PBE run on WMoO6 in P4/nmm, P4/nmm site ordering, fraction of unlike pairs = 33% finished: computed VBM–CBM gap = 0.00 eV
AM05 run on CsPbI3 in I4/mcm, +2.4% axial strain in the [100] direction finished: computed VBM–CBM gap = 1.52 eV
PBE0@PBE run on Sn2GeSi3N8 in Pm, -1% biaxial strain in the (010) plane finished: computed VBM–CBM gap = 4.00 eV
GW (G0W0 from PBE) run on LiCuS in P63/mmc, +3% biaxial strain in the (0001) plane finished: computed VBM–CBM gap = 1.05 eV [experimental value: LiCuS (phase not stated): optical gap = 2.0 eV (indirect transition assumed, sputtered film, optical transmission and reflection)]
HSE06@PBE run on GeS, isolated sheet, biaxial in-plane strain ε = -0.5% finished: computed VBM–CBM gap = 2.25 eV
PBE run on rocksalt GaN finished: computed VBM–CBM gap = 0.37 eV [experimental value: GaN (2H, P63mc): band gap = 3.4 eV]
r2SCAN run on InGaS2, sheet finished: computed VBM–CBM gap = 2.35 eV
PBEsol run on GeSi4 in R3m finished: computed VBM–CBM gap = 0.40 eV [experimental value: Si0.8Ge0.2 (alloy, amorphous): optical gap = 1.62 eV (film, hydrogenated (a-Si1-xGex:H), glow discharge)]